diffusion Monte Carlo on cohesion (with LDA's fixed nodes) run on Ca3P14 (No. 14) finished: DMC cohesive energy = 3.55 eV per atom
diffusion Monte Carlo on cohesion (with LDA's fixed nodes) run on Sr2Ca2Sb2O (No. 139) finished: DMC cohesive energy = 4.00 eV per atom